{"formula": "CsPb2F6", "sg": "Fm-3m", "xc": "r2SCAN", "shear modulus μ [GPa]": 21, "Young's modulus (Y) [GPa]": 56}
{"formula": "TlSbTe₂ (thallium antimony telluride)", "sg": "R-3m", "xc": "r2SCAN", "shear modulus μ [GPa]": 20, "Young's modulus (Y) [GPa]": 50}
{"formula": "cubic Laves phase CeNi₂", "xc": "r2SCAN", "shear modulus μ [GPa]": 44, "Young's modulus (Y) [GPa]": 119}
{"formula": "MgS₂", "sg": "Pnnm", "xc": "r2SCAN", "shear modulus μ [GPa]": 35.7, "Young's modulus (Y) [GPa]": 90.6}
{"formula": "NiMnO₂(OH)₂", "sg": "C2/m", "xc": "r2SCAN+rVV10", "shear modulus μ [GPa]": 45, "Young's modulus (Y) [GPa]": 121}
{"formula": "LuIr2", "sg": "P63/mmc", "xc": "PBE", "shear modulus μ [GPa]": 87, "Young's modulus (Y) [GPa]": 229}
{"formula": "GdTh₂Sb₃", "sg": "P6₃/mmc", "xc": "r2SCAN+rVV10", "shear modulus μ [GPa]": 36, "Young's modulus (Y) [GPa]": 94}
{"formula": "HfNi₂Zn", "sg": "Fm-3m", "xc": "r2SCAN", "shear modulus μ [GPa]": 52, "Young's modulus (Y) [GPa]": 141}